formula & functional & work of separation W$_{sep}$ [J m⁻²] & closest atomic contact across the interface [Å] & dipole potential step across the interface [eV] \\
\hline
Fm-3m PbSe(100) on Fm-3m MgO(100) & r2SCAN+rVV10 & 0.477 & 3.12 & -0.122 \\